Computed values

Compound & Space group & lab value & Method & Remark & Result \\
\hline
Ti₂Pt₂GeSi & R3m & - & MACE-MPA-0+D3(BJ) (machine-learned potential) & - & elastic constant C44 55.51 GPa \\
WC-type ZrS & P6̄m2 & - & PET-MAD-S 1.6 (machine-learned potential) & - & elastic constant C44 130.2 GPa \\
Fe₃CoPdNi & P4mm & - & SevenNet-0 (machine-learned potential) & - & elastic constant C44 74.03 GPa \\
Pb5S4Se & I4/mmm & - & PET-MAD-S 1.6 (machine-learned potential) & - & elastic constant C44 15.05 GPa; Poisson's ratio (Hill average) 0.293; longitudinal speed of sound in a polycrystal 3.437 km/s; transverse speed of sound in a polycrystal 1.859 km/s; elastic Debye temperature 205.1 K \\
MgGeP₂ & I4̄2d & - & PET-OMat-S (machine-learned potential) & - & elastic constant C44 45.63 GPa; Poisson's ratio (Hill average) 0.276; longitudinal speed of sound in a polycrystal 6.066 km/s; transverse speed of sound in a polycrystal 3.376 km/s; elastic Debye temperature 396.0 K \\
ScZnAlO₄ & R3m & - & MACE-MPA-0 (machine-learned potential) & - & elastic constant C44 50.34 GPa \\
Ag₂CuAl & P3m1 & - & PET-OMat-S (machine-learned potential) & - & elastic constant C44 33.35 GPa \\
Sn₇Ge₃Si₂ & P3m1 & - & PET-MAD-S 1.6 (machine-learned potential) & - & elastic constant C44 22.19 GPa; Poisson's ratio (Hill average) 0.284; Vickers hardness (empirical estimate) 3.763 GPa \\
ordered Hg₀.₅Cd₀.₅Te & P4̄m2 & - & DFT-PBE & - & elastic constant C44 21.31 GPa; Poisson's ratio (Hill average) 0.336; longitudinal speed of sound in a polycrystal 3.076 km/s; transverse speed of sound in a polycrystal 1.529 km/s; elastic Debye temperature 155.0 K \\
ordered W₀.₅Mo₀.₅S₂ & P6̄m2 & - & GFN1-xTB (tight binding) & doubtful: it relaxed to a cell whose proportions differ from the given one's by over 8% & elastic constant C44 9.68 GPa; Poisson's ratio (Hill average) 0.278 \\
PtCuGaAs & P3m1 & - & MACE-MPA-0 (machine-learned potential) & - & elastic constant C44 33.37 GPa; Poisson's ratio (Hill average) 0.394 \\
Al₂NP & P3m1 & - & DFT-PBE & doubtful & elastic constant C44 51.99 GPa; Poisson's ratio (Hill average) 0.283; Vickers hardness (empirical estimate) 8.522 GPa; longitudinal speed of sound in a polycrystal 8.321 km/s; transverse speed of sound in a polycrystal 4.577 km/s; elastic Debye temperature 612.5 K \\
Mg₂GeO₄ & I4̄2d & - & rigid-ion Morse (force field) & - & elastic constant C44 60.28 GPa; Poisson's ratio (Hill average) 0.362 \\
ScAlO₃ & R3c & ScAlO3 (Pnma): transverse speed of sound 4.86 km/s (polycrystal, bulk density 4.15 g/cm3); ScAlO3 (perovskite, Pnma): longitudinal speed of sound 10.08 km/s (isotropic aggregate) & SevenNet-l3i5 (machine-learned potential) & - & elastic constant C44 95.63 GPa; Poisson's ratio (Hill average) 0.279; longitudinal speed of sound in a polycrystal 8.885 km/s; transverse speed of sound in a polycrystal 4.920 km/s; elastic Debye temperature 756.2 K \\
GaAlNP & R3m & - & MACE-MPA-0 (machine-learned potential) & - & elastic constant C44 39.65 GPa \\
MoSiC₂ & R3m & - & PET-OMat-S (machine-learned potential) & - & elastic constant C44 57.23 GPa \\
Nb₄CN₂ & I4/mmm & - & PET-OMAD-S (machine-learned potential) & - & elastic constant C44 98.80 GPa; Poisson's ratio (Hill average) 0.295; longitudinal speed of sound in a polycrystal 7.078 km/s; transverse speed of sound in a polycrystal 3.818 km/s; elastic Debye temperature 555.7 K \\
LiCuCl₂ & P3m1 & - & DFT-PBE & - & elastic constant C44 8.00 GPa \\
AlN & P-6m2 & - & r²SCAN+rVV10 & - & elastic constant C44 37.66 GPa \\
ilmenite-type NaNbO₃ & - & - & DFT-PBE & - & elastic constant C44 25.50 GPa; Poisson's ratio (Hill average) 0.288; longitudinal speed of sound in a polycrystal 5.598 km/s; transverse speed of sound in a polycrystal 3.054 km/s; elastic Debye temperature 428.4 K \\
Ag₂Cu₂Al & R3m & - & MACE-MPA-0 (machine-learned potential) & - & elastic constant C44 28.54 GPa; Poisson's ratio (Hill average) 0.352; longitudinal speed of sound in a polycrystal 4.133 km/s; transverse speed of sound in a polycrystal 1.973 km/s; elastic Debye temperature 266.6 K \\
HfNbC2 & P-6m2 & - & SevenNet-l3i5 (machine-learned potential) & - & elastic constant C44 145.7 GPa; Poisson's ratio (Hill average) 0.294; longitudinal speed of sound in a polycrystal 6.799 km/s; transverse speed of sound in a polycrystal 3.675 km/s; elastic Debye temperature 534.2 K \\
AlGaS₃ & R3c & - & PET-OMAD-S (machine-learned potential) & - & elastic constant C44 32.66 GPa; highest zone-centre vibration of the computed cell 387.4 cm⁻¹; Poisson's ratio (Hill average) 0.311; longitudinal speed of sound in a polycrystal 6.427 km/s; transverse speed of sound in a polycrystal 3.367 km/s; elastic Debye temperature 431.7 K \\
InGa₂Al₂P₅ & R3m & - & PET-OMat-S+D3(BJ) (machine-learned potential) & - & elastic constant C44 37.77 GPa \\
TaNbC & P3m1 & - & PET-OMat-S (machine-learned potential) & - & elastic constant C44 77.21 GPa \\
HfZr4O10 & I4/m & - & MACE-MPA-0 (machine-learned potential) & - & elastic constant C44 40.84 GPa \\
CsInI₂ & P3̄m1 & - & PET-OMAD-S (machine-learned potential) & - & elastic constant C44 9.69 GPa; Poisson's ratio (Hill average) 0.345; longitudinal speed of sound in a polycrystal 2.037 km/s; transverse speed of sound in a polycrystal 0.992 km/s; elastic Debye temperature 92.11 K \\
ordered Rb₀.₅K₀.₅Br & P4/mmm & - & SevenNet-l3i5 (machine-learned potential) & - & elastic constant C44 2.75 GPa; Poisson's ratio (Hill average) 0.317; longitudinal speed of sound in a polycrystal 2.619 km/s; transverse speed of sound in a polycrystal 1.356 km/s; elastic Debye temperature 138.0 K \\
ilmenite NiTiO₃ & - & ordered moment 2.25 μB (ilmenite, for Ni) & DFT-PBE & - & elastic constant C44 78.82 GPa; largest spin moment on one atom 1.518 μB; Poisson's ratio (Hill average) 0.309; longitudinal speed of sound in a polycrystal 7.545 km/s; transverse speed of sound in a polycrystal 3.969 km/s; elastic Debye temperature 608.8 K \\
TaNb₂V₃N₆ & P6̄ & - & PET-MAD-S 1.6 (machine-learned potential) & - & elastic constant C44 184.4 GPa; highest zone-centre vibration of the computed cell 737.1 cm⁻¹; energy of mixing from TaVN2 and NbVN2 in the P-6 structure 0.001 meV/atom; Poisson's ratio (Hill average) 0.244; longitudinal speed of sound in a polycrystal 8.349 km/s; transverse speed of sound in a polycrystal 4.861 km/s \\
ScGaAlInO₆ & R3 & - & DFT (LDA) & - & elastic constant C44 92.57 GPa; highest zone-centre vibration of the computed cell 684.4 cm⁻¹; energy of mixing from ScGaAl2O6 and ScGaIn2O6 in the R3 structure 27.77 meV/atom; Poisson's ratio (Hill average) 0.304; longitudinal speed of sound in a polycrystal 7.745 km/s; transverse speed of sound in a polycrystal 4.108 km/s \\
KNaGa3 & I4/mmm & - & PET-MAD-S 1.6 (machine-learned potential) & - & elastic constant C44 13.91 GPa; highest zone-centre vibration of the computed cell 301.0 cm⁻¹; Poisson's ratio (Hill average) 0.240 \\